When V(Ge)^0 in Ge8Se7S (#2) (2i site at (0.09, 0.22, 0.12), Ge-rich conditions) is calculated with r2SCAN+rVV10, the unrelaxed formation energy is 1.66 eV and the change of net moment is 0.0 μB. We ran r2SCAN+U on the (010) surface of CaMnP2O7 (P-1) (ending in 3 O over Ca) and found that its surface energy is 0.5 J/m2. When a self-trapped hole in C22H24N4O4Zn (P-1) is calculated with r2SCAN+rVV10, the trapping energy is 0.23 eV, the level above valence band is 1.05 eV and the distortion energy is 0.82 eV. When the P(Si)–Sb(Si) center in c-silicon is calculated with hybrid DFT (HSE06) (remark: shallow levels aren't counted), the highest stable charge is 2 e and the lowest stable charge is 0 e.